Formula	Space group	Case	Method	Ionization potential [eV]
TiSiC2(11-20)	R3m	4.8 Å film	HSE	4.6
zinc-blende HfC	F-43m	(110) surface, 14.3 Å film	HSE	3.6
Sr2CaF6(11-20)	P-3m1	3.9 Å film	DFT-LDA	7.4
Be3ZnSTeSe2(0 1 0)	Cm	3.8 Å film	DFT-LDA	5.5
CdHg2ZnS4(0 1 0)	Cm	6.2 Å film	PBE+D4	5.8
CoSbO4(1 1 0)	Imma	8.4 Å film	PBE+rVV10L	5.8
chalcopyrite CdGeP2	I-42d	(110) surface, 10.1 Å film	r²SCAN	5.6
Ga2AlBAs4(11-20)	P3m1	3.8 Å film	r²SCAN	5.5
ordered Ga0.5Al0.5As(1 0 0)	Pmn2_1	6.0 Å film	GGA-PBEsol	5.2
Li5NCl2	R-3m	(11-20) surface, 7.2 Å film	r²SCAN	3.6
YTeF(1 0 0)	P4/nmm	6.1 Å film	DFT-LDA	4.4
ordered Mg0.8Zn0.2O(1 0 0)	C2/m	17.2 Å film	r2SCAN+rVV10	4.4